* amorphous InGaZnO_x (In/Ga/Zn molar ratio 3/1/2), 18 O atoms (those within 4 Å of the defect) at an O vacancy with one H 3.3 Å away (charge -1; as H on metal; the missing O was bonded to 3 In and 1 Zn; the metals nearest to the vacant site are In at 1.7 Å, In at 2.1 Å, In at 2.5 Å, In at 2.7 Å and Zn at 3.7 Å): r²SCAN (remark: not checked against measurements; a learned potential made the glass; it may ionize in a larger cell; metals trap two of the electrons, and in HSE06 such forms are almost never as stable as charge +1; without the cell's charged background, about 0.2 eV higher per unit of positive charge) average defect-induced change in the initial-state O 1s binding energy of the same atoms 0.02 eV
* glassy InGaZnO$_4$, 15 O atoms (those within 4 Å of the defect) at an O vacancy with one H 2.4 Å away (charge -1; as H on metal; the missing O was bonded to 3 In and 1 Ga; the metals nearest to the vacant site are Ga at 1.4 Å, In at 1.9 Å, In at 2.1 Å, In at 2.5 Å and Ga at 3.4 Å): r²SCAN (remark: not checked against measurements; a learned potential made the glass; it may ionize in a larger cell; metals trap two of the electrons, and in HSE06 such forms are almost never as stable as charge +1; without the cell's charged background, about 0.2 eV higher per unit of positive charge) average defect-induced change in the initial-state O 1s binding energy of the same atoms -0.12 eV
* glassy Ga$_2$O$_3$, 14 O atoms (those within 4 Å of the defect) at an O vacancy with one H 2.1 Å away (charge -1; as H on metal; the missing O was bonded to 3 Ga; the metals nearest to the vacant site are Ga at 1.4 Å, Ga at 1.6 Å, Ga at 2.2 Å, Ga at 3.2 Å and Ga at 3.6 Å): r²SCAN (remark: not checked against measurements; a learned potential made the glass; metals trap two of the electrons; without the cell's charged background, about 0.2 eV higher per unit of positive charge) average defect-induced change in the initial-state O 1s binding energy of the same atoms -0.14 eV
* amorphous ternary oxide containing indium and zinc in a mole ratio of 5 to 1, 10 O atoms (those within 4 Å of the defect) at interstitial H (charge -1; as H on metal; nearest metals In at 1.9 Å, In at 1.9 Å, In at 2.3 Å, In at 3.0 Å and Zn at 3.6 Å): r²SCAN (remark: not checked against measurements; a learned potential made the glass; usually not the lowest form at this charge; without the cell's charged background, about 0.2 eV higher per unit of positive charge) average defect-induced change in the initial-state O 1s binding energy of the same atoms -0.07 eV
* amorphous Ga-Zn oxide (Ga:Zn = 5:1), 11 non-hydroxyl O atoms (those within 4 Å of the defect) at interstitial H (charge -1; as a hydroxyl; nearest metals Ga at 2.2 Å, Zn at 2.5 Å, Ga at 2.5 Å, Ga at 2.7 Å and Ga at 3.1 Å): r²SCAN (remark: not checked against measurements; a learned potential made the glass; metals trap two of the electrons; includes a lasting rearrangement of the glass; without the cell's charged background, about 0.2 eV higher per unit of positive charge) average defect-induced change in the initial-state O 1s binding energy of the same atoms -0.22 eV
* amorphous ternary oxide containing indium and zinc in a mole ratio of 1 to 1, 11 O atoms (those within 4 Å of the defect) at an O vacancy (charge +2; the missing O was bonded to 2 In and 2 Zn; nearest metals In at 2.4 Å, In at 2.7 Å, Zn at 2.7 Å, Zn at 2.7 Å and Zn at 2.7 Å): r²SCAN (remark: not checked against measurements; a learned potential made the glass; without the cell's charged background, about 0.2 eV higher per unit of positive charge) average defect-induced change in the initial-state O 1s binding energy of the same atoms 0.18 eV
* amorphous ternary oxide containing indium and gallium in a mole ratio of 1 to 2, 13 non-hydroxyl O atoms (those within 4 Å of the defect) at interstitial H (charge +1; as a hydroxyl; nearest metals Ga at 2.4 Å, Ga at 2.5 Å, In at 3.0 Å, Ga at 3.2 Å and Ga at 3.3 Å): r²SCAN (remark: not checked against measurements; a learned potential made the glass; includes a lasting rearrangement of the glass; without the cell's charged background, about 0.2 eV higher per unit of positive charge) average defect-induced change in the initial-state O 1s binding energy of the same atoms 0.05 eV
* amorphous ternary oxide containing indium and zinc in a mole ratio of 1 to 3, 11 O atoms (those within 4 Å of the defect) at an O vacancy (charge +2; the missing O was bonded to 1 In and 2 Zn; nearest metals Zn at 2.2 Å, In at 2.2 Å, Zn at 2.2 Å, Zn at 2.5 Å and Zn at 2.8 Å): r²SCAN (remark: not checked against measurements; a learned potential made the glass; without the cell's charged background, about 0.2 eV higher per unit of positive charge) average defect-induced change in the initial-state O 1s binding energy of the same atoms 0.12 eV
* glassy In$_2$O$_3$, 17 O atoms (those within 4 Å of the defect) at an O vacancy with one H 2.1 Å away (charge -1; as H on metal; the missing O was bonded to 3 In; the metals nearest to the vacant site are In at 1.6 Å, In at 1.8 Å, In at 2.1 Å, In at 3.6 Å and In at 3.8 Å): r²SCAN (remark: not checked against measurements; a learned potential made the glass; it may ionize in a larger cell; metals trap two of the electrons, and in HSE06 such forms are almost never as stable as charge +1; without the cell's charged background, about 0.2 eV higher per unit of positive charge) average defect-induced change in the initial-state O 1s binding energy of the same atoms -0.07 eV
* amorphous InGaZnO_x (In/Ga/Zn molar ratio 4/1/1), 20 O atoms (those within 4 Å of the defect) at an O vacancy with one H 4.0 Å away (charge -1; as H on metal; the missing O was bonded to 4 In; the metals nearest to the vacant site are In at 1.7 Å, In at 1.9 Å, In at 2.0 Å, Zn at 3.7 Å and Ga at 3.8 Å): r²SCAN (remark: not checked against measurements; a learned potential made the glass; metals trap two of the electrons, and in HSE06 such forms are almost never as stable as charge +1; without the cell's charged background, about 0.2 eV higher per unit of positive charge) average defect-induced change in the initial-state O 1s binding energy of the same atoms -0.04 eV
* amorphous In-Zn oxide (In:Zn = 1:5), 16 O atoms (those within 4 Å of the defect) at an O vacancy holding one H (charge -1; as H on metal; the missing O was bonded to 2 In and 1 Zn; nearest metals In at 1.7 Å, Zn at 1.8 Å, In at 2.6 Å, Zn at 2.8 Å and In at 3.0 Å): r²SCAN (remark: not checked against measurements; a learned potential made the glass; it may ionize in a larger cell; metals trap two of the electrons, and in HSE06 such forms are almost never as stable as charge +1; without the cell's charged background, about 0.2 eV higher per unit of positive charge) average defect-induced change in the initial-state O 1s binding energy of the same atoms -0.09 eV
* amorphous ternary oxide containing gallium and zinc in a mole ratio of 1 to 2, 13 O atoms (those within 4 Å of the defect) at an O vacancy holding one H (charge +1; as H on metal; the missing O was bonded to 1 Ga and 2 Zn; nearest metals Ga at 1.8 Å, Zn at 1.9 Å, Zn at 2.6 Å, Zn at 3.4 Å and Ga at 3.4 Å): r²SCAN (remark: not checked against measurements; a learned potential made the glass; without the cell's charged background, about 0.2 eV higher per unit of positive charge) average defect-induced change in the initial-state O 1s binding energy of the same atoms 0.14 eV
* amorphous In-Ga oxide (In:Ga = 2:1), 16 O atoms (those within 4 Å of the defect) at an O vacancy holding one H (charge -1; as H on metal; the missing O was bonded to 2 In and 1 Ga; nearest metals Ga at 1.6 Å, In at 1.9 Å, In at 2.4 Å, In at 3.1 Å and Ga at 3.1 Å): r²SCAN (remark: not checked against measurements; a learned potential made the glass; metals trap two of the electrons, and in HSE06 such forms are almost never as stable as charge +1; without the cell's charged background, about 0.2 eV higher per unit of positive charge) average defect-induced change in the initial-state O 1s binding energy of the same atoms -0.07 eV
* amorphous ternary oxide containing gallium and zinc in a mole ratio of 2 to 1, 14 O atoms (those within 4 Å of the defect) at an O vacancy (charge +2; the missing O was bonded to 2 Ga and 1 Zn; nearest metals Zn at 2.2 Å, Ga at 2.9 Å, Ga at 3.4 Å, Ga at 3.4 Å and Zn at 3.4 Å): r²SCAN (remark: not checked against measurements; a learned potential made the glass; includes a lasting rearrangement of the glass; without the cell's charged background, about 0.2 eV higher per unit of positive charge) average defect-induced change in the initial-state O 1s binding energy of the same atoms -0.19 eV
* amorphous In-Ga-Zn oxide (In:Ga:Zn = 3:1:1), 98 O atoms, defect-free, quenched sample 6: r²SCAN (remark: not checked against measurements; a learned potential made the glass) mean initial-state 1s binding energy of the 14 O atoms bound to 2 In and 1 Ga minus that of all O atoms 0.01 eV, site-averaged initial-state O 1s core-electron binding energy (CEBE) shift in the 2 In + 1 Ga + 1 Zn coordination environment (7 sites, zero at the mean of all O) 0.24 eV, mean initial-state 1s binding energy of the 3 O atoms bound to 2 In and 1 Zn minus that of all O atoms -0.49 eV, mean initial-state 1s binding energy of the 6 O atoms bound to 2 In and 2 Zn minus that of all O atoms -0.12 eV, mean O 1s core-level binding-energy shift in the initial-state approximation for the 9 sites bonded to 3 In, with respect to the mean of all O sites -0.25 eV, mean initial-state 1s binding energy of the 10 O atoms bound to 3 In and 1 Ga minus that of all O atoms 0.24 eV
* amorphous ternary oxide containing gallium and zinc in a mole ratio of 1 to 5, 11 O atoms (those within 4 Å of the defect) at an O vacancy (charge 0; the missing O was bonded to 1 Ga and 3 Zn; nearest metals Ga at 1.4 Å, Zn at 1.7 Å, Zn at 2.0 Å, Zn at 2.3 Å and Zn at 3.4 Å): r²SCAN (remark: not checked against measurements; a learned potential made the glass) average defect-induced change in the initial-state O 1s binding energy of the same atoms 0.14 eV
* amorphous In-Ga-Zn oxide (In:Ga:Zn = 5:1:3), 13 O atoms (those within 4 Å of the defect) at an O vacancy (charge 0; the missing O was bonded to 4 In; nearest metals In at 1.8 Å, In at 1.9 Å, In at 1.9 Å, In at 3.6 Å and In at 3.7 Å): r²SCAN (remark: not checked against measurements; a learned potential made the glass) average defect-induced change in the initial-state O 1s binding energy of the same atoms -0.01 eV
* amorphous ternary oxide containing gallium and zinc in a mole ratio of 1 to 1, 11 non-hydroxyl O atoms (those within 4 Å of the defect) at interstitial H (charge -1; as a hydroxyl; nearest metals Zn at 2.4 Å, Zn at 2.5 Å, Ga at 2.6 Å, Zn at 2.7 Å and Ga at 2.9 Å): r²SCAN (remark: not checked against measurements; a learned potential made the glass; metals trap two of the electrons; without the cell's charged background, about 0.2 eV higher per unit of positive charge) average defect-induced change in the initial-state O 1s binding energy of the same atoms -0.06 eV
* amorphous ternary oxide containing indium and zinc in a mole ratio of 1 to 2, 12 O atoms (those within 4 Å of the defect) at an O vacancy holding one H (charge +1; as H on metal; the missing O was bonded to 2 In and 2 Zn; nearest metals Zn at 1.9 Å, In at 2.0 Å, Zn at 2.3 Å, In at 2.4 Å and Zn at 3.3 Å): r²SCAN (remark: not checked against measurements; a learned potential made the glass; without the cell's charged background, about 0.2 eV higher per unit of positive charge) average defect-induced change in the initial-state O 1s binding energy of the same atoms 0.02 eV
* amorphous InGaZnO_x (In/Ga/Zn molar ratio 1/2/1), 12 O atoms (those within 4 Å of the defect) at an O vacancy holding one H (charge -1; as H on metal; the missing O was bonded to 1 In and 2 Ga; nearest metals Ga at 1.7 Å, Ga at 2.1 Å, Ga at 2.5 Å, In at 3.2 Å and In at 3.4 Å): r²SCAN (remark: not checked against measurements; a learned potential made the glass; metals trap two of the electrons, and in HSE06 such forms are almost never as stable as charge +1; includes a lasting rearrangement of the glass; without the cell's charged background, about 0.2 eV higher per unit of positive charge) average defect-induced change in the initial-state O 1s binding energy of the same atoms -0.09 eV
* amorphous HfO2 on amorphous InGaZnO4, model's 16 O atoms bonded to four Hf in the amorphous HfO2 in a stack: PBEsol on HSE06 geometries (remark: atoms' shifts narrowly missed their lab check; one small model of the interface) mean initial-state ΔBE(O 1s) relative to the a-HfO$_2$ interior average 0.17 eV, lowest initial-state O 1s BE shift with respect to the average line position inside the a-HfO$_2$ -0.16 eV, highest initial-state O 1s binding energy shift with respect to the average inside the a-HfO$_2$ 0.47 eV
* amorphous InGaZnO_x (In/Ga/Zn molar ratio 1/4/1), 12 O atoms (those within 4 Å of the defect) at an O vacancy (charge 0; the missing O was bonded to 2 Ga and 1 Zn; nearest metals Ga at 1.5 Å, Ga at 1.6 Å, Zn at 2.2 Å, Zn at 3.6 Å and Zn at 3.6 Å): r²SCAN (remark: not checked against measurements; a learned potential made the glass) average defect-induced change in the initial-state O 1s binding energy of the same atoms 0.07 eV
* amorphous InGaZnO_x (In/Ga/Zn molar ratio 10/1/1), 15 O atoms (those within 4 Å of the defect) at an O vacancy holding one H (charge -1; as H on metal; the missing O was bonded to 2 In and 1 Ga; nearest metals In at 1.6 Å, In at 2.1 Å, Ga at 2.4 Å, Zn at 3.6 Å and In at 3.9 Å): r²SCAN (remark: not checked against measurements; a learned potential made the glass; it may ionize in a larger cell; metals trap two of the electrons, and in HSE06 such forms are almost never as stable as charge +1; without the cell's charged background, about 0.2 eV higher per unit of positive charge) average defect-induced change in the initial-state O 1s binding energy of the same atoms -0.11 eV
* amorphous In-Zn oxide (In:Zn = 2:1), 14 O atoms (those within 4 Å of the defect) at an O vacancy holding one H (charge +1; as H on metal; the missing O was bonded to 1 In and 2 Zn; nearest metals Zn at 1.9 Å, In at 1.9 Å, Zn at 2.4 Å, In at 3.4 Å and In at 3.5 Å): r²SCAN (remark: not checked against measurements; a learned potential made the glass; without the cell's charged background, about 0.2 eV higher per unit of positive charge) average defect-induced change in the initial-state O 1s binding energy of the same atoms 0.02 eV